According to r2SCAN+rVV10, a (100) slab of germanium ditelluride [I4̄2d, tetragonal] (terminated by a half layer of Ge over 2 Te, from the bulk band edges) has a conduction band minimum below the vacuum level of 4.53 eV.